Task: estimate the RPBE result for the vacancy-mediated jump of one Hf solute atom into an adjacent vacant Mo site in Mo (Im-3m, #229) (jump vector (0.5, 0.5, 0.5) in fractional coordinates, jump length 2.73 Å) (remark: not checked against measurements).
Answer: energy barrier 0.92 eV

Q: What does r²SCAN+rVV10//rev-vdW-DF2 give for the reaction iPr-amd* → CH3CH(CH3)NCCH3* + CH3CH(CH3)N* on Si-terminated CoSi2(111) (iPr-amd: N,N'-diisopropylacetamidinate) (remark: not checked against measurements)?
A: The reaction energy (each species adsorbed separately) is -0.04 eV.

Q: What does DFT-r2SCAN give for one N atom replacing one O atom in amorphous In-Ga-Zn oxide (In:Ga:Zn atomic ratio 4:1:1) (O position, pre-defect bond distances (Å): 1.98 (Ga), 2.05 (Zn), 2.11 (In), 2.21 (In)) (remark: a learned potential made the glass; not checked against measurements, and a related check on crystals missed; a single hole may be bound too weakly; one site in one model; may include the glass's own relaxation; includes a lasting rearrangement of the glass)?
A: The transition level below conduction band (+1/0) is 0.24 eV and the transition level above valence band (+1/0) is 1.03 eV.

Q: What does r²SCAN+rVV10 give for P42/nmc-phase ZrO<sub>2</sub> with 6.25% Sn cation substitution and uncompensated vacancies on 1.56% of the O sites (relaxed lattice parameters and positions (zero stress), one Zr<sub>30</sub>Sn<sub>2</sub>O<sub>63</sub> SQS, no configurational averaging) (remark: this method missed its lab check)?
A: The energy relative to the polar Pca21 phase is 13.6 meV per formula unit.

Task: estimate the harmonic transition-state theory on r²SCAN+rVV10//rev-vdW-DF2 result for the reaction RuO(cymene)* → Ru(cymene)* + O* on Ru(0001) (cymene: p-cymene) (remark: the same calculation in rev-vdW-DF2 missed its lab check on barriers).
Answer: log10 of the forward rate constant in s⁻¹ (200 °C) 11.2, log10 of the forward rate constant in s⁻¹ (300 °C) 11.5, log10 of the forward rate constant in s⁻¹ (400 °C) 11.7 and log10 of the backward rate constant in s⁻¹ (300 °C, per site at unit coverages) 6.1

Task: estimate the r²SCAN+rVV10 result for wurtzite AlN with In on 16.7% of the cation sites ((0001) film at +1% biaxial strain, one quasi-random Al40In8N48 cell, single domain).
Answer: clamped-ion piezoelectric constant e33 -0.47 C/m², internal-strain part of the piezoelectric constant e33 2.02 C/m² and clamped-ion elastic constant C33 431 GPa

Task: estimate the r²SCAN+rVV10 with PBEsol's Born charges and ε∞ result for TiO<sub>2</sub>:Al,F (rutile, 1 Al_Ti + 1 F_O in 8 f.u.) (lowest-energy arrangement considered, 0% biaxial epitaxial strain, (001) film, space group Cm, ideal rutile axes ordered a ≤ b, single-domain state at 0 K with strain held fixed) (remark: this method missed its lab check; undoped rutile TiO2 comes out much too soft).
Answer: mean static permittivity 90.4, static permittivity normal to the film 117, static permittivity along a 77.1, static permittivity along b 77.1 and static permittivity along c 117

Q: What does ωB97X-D3(BJ) give for gaseous ZrCl2(OEt)⁻ (singlet, anion of: dichloro(ethoxo)zirconium)?
A: The Zr-Cl distance (center to ligand) is 2.413 Å, the Zr-O distance is 1.925 Å, the Cl-Zr-Cl angle is 126 degrees and the Cl-Zr-O angle is 117 degrees.

Task: estimate the r²SCAN+rVV10 result for a T-phase (P42/nmc) ZrO<sub>2</sub> (110) film with 6 layers of metal ions and vacuum on both sides (indices based on a 3.6 × 3.6 × 5.2 Å unit cell, bare surfaces) (remark: not checked against measurements; it may have no barrier to the lower form; only metastable).
Answer: spacing between cation layers 1 and 2 (counted from the surface, mean of both faces) 2.604 Å, spacing between cation layers 2 and 3 (counted from the surface, mean of both faces) 2.571 Å and spacing between cation layers 3 and 4 (counted from the surface, mean of both faces) 2.562 Å

Task: estimate the PBE0-D3(BJ)//ωB97X-D3(BJ) result for the gas-phase dissociative ionization e⁻ + Pt(CO)2(NCMe) → Pt(CO)2⁺ + MeCN + 2 e⁻ (NCMe: acetonitrile) (remark: not checked against measurements).
Answer: thermochemical threshold energy at 0 K 9.46 eV

Task: estimate the r²SCAN+rVV10 result for the reaction Si-Si + HCl → Si-Cl + H-Si of one molecule with one Si-Si bond in hydrogenated amorphous SiC with 42 atomic percent hydrogen (simulated as Si<sub>40</sub>C<sub>44</sub>H<sub>60</sub>) (at one 2.39 Å bond picked as typical, with the attacked Si bonded to 2 C and 2 Si, and the leaving Si to 1 H, 2 C and 1 Si at angles of 98°, 116° and 116° to the bond, at the transition state) (remark: the glass is a bond-switching model).
Answer: imaginary wavenumber with the rest of the glass held still 922 cm-1, distance from the attacked Si to the leaving Si 2.75 Å, distance from the attacked Si to the molecule's Cl 2.88 Å, distance from the molecule's Cl to the transferred H 1.69 Å and distance from the leaving Si to the transferred H 2.13 Å

Task: estimate the LDA on r²SCAN+rVV10 geometries result for the 180° domain wall on (100) in polar orthorhombic (Pca21) HfO<sub>2</sub> (under -2% biaxial strain in the plane perpendicular to the polar axis, tetragonal pattern retained, polar layers displaced by ½ unit cell) (remark: not checked against measurements).
Answer: wall energy 610.4 mJ/m² and barrier for the whole wall to move one step (with oxygen staying in its cation tetrahedron) 2.7 mJ/m²

Task: estimate the PBEsol on HSE06 geometries result for a vacancy of Si next to interstitial Li in α-quartz SiO2 (P3221) (charge -2, spin 1/2, about C1 symmetry) (remark: HSE06, which gave the structure, may spread the hole too far).
Answer: net spin on all the Li atoms 0.00 electrons, net spin on all the O atoms 0.98 electrons and net spin on all the Si atoms 0.02 electrons

Task: estimate the ωB97M-V without VV10//ωB97X-D3(BJ) result for gaseous GaCl2(OH2) (name: aquadichlorogallium) (remark: not checked against measurements).
Answer: mean static electronic polarizability 10.4 Å³

Q: What does PBE0-D3(BJ) give for the gas-phase reaction Mo2I8 → 2 MoI4 (remark: not checked against measurements; a ground state's spin is unsure)?
A: The dissociation enthalpy at 298 K is 59.2 kJ/mol and the reaction entropy at 298 K and 1 bar is 173 J/(mol K).

Task: estimate the rev-vdW-DF2//r²SCAN+rVV10 result for the reaction MoCl5 → MoCl4* + Cl* at a full inhibitor layer of ethanethiol (bound by EtSH + OH* → C2H5S* + H2O; 4.5 per nm²) on amorphous Al<sub>2</sub>O<sub>3</sub> surface bearing 7.2 OH groups per nm² (in-plane cell area 1.11 nm²) (remark: not checked against measurements; a surface atom is drawn up, over an unknown barrier; one patch of a glass that a learned potential made; the slab has a lower form).
Answer: reaction energy (from the separated reactants to the adsorbed products) -0.24 eV